Task: estimate the r²SCAN result for Mg2RhIrO6 (R3).
Answer: volume 10.3 A^3/atom

Q: What does r2SCAN+rVV10 give for ScAsTe3 (C2/m)?
A: The volume is 29.9 A^3/atom.

Q: What does r²SCAN give for NaC6 (P2/m, #10)?
A: The volume is 10.6 A^3/atom.

Q: What does r2SCAN+rVV10 give for Rb2ZrAs2 (P-4m2, #115)?
A: The volume is 31.9 A^3/atom.

Q: What does revTPSS give for KGaSe2 (C2/c, #15)?
A: The volume is 29.0 A^3/atom.

Task: estimate the r²SCAN result for Li2HfTiRhIrGeSi (R3m).
Answer: volume 14.1 A^3/atom

Task: estimate the r²SCAN result for Lu2Mg3Ti2GeO12 (I4_1/acd, #142).
Answer: volume 11.4 A^3/atom

Task: estimate the r²SCAN result for TlAuGeTe3 (Cmcm, #63).
Answer: volume 28.4 A^3/atom

Q: What does r²SCAN give for Sr3W2O7 (I4/mmm)?
A: The volume is 13.6 A^3/atom.

Q: What does r²SCAN give for Pd19Pt2Au6O30 (Cmmm, #65)?
A: The volume is 13.2 A^3/atom.

Task: estimate the r²SCAN result for SnSiO4 (I4_1/amd, #141).
Answer: volume 10.6 A^3/atom

Q: What does r2SCAN+rVV10 give for CoRhSe3 (R-3, #148)?
A: The volume is 17.6 A^3/atom.